r²SCAN gives TiSnS<sub>4</sub> (P222<sub>1</sub>) ((2+2) SL) a mean distance from Ti to its 4 nearest neighbours of 2.275 Å.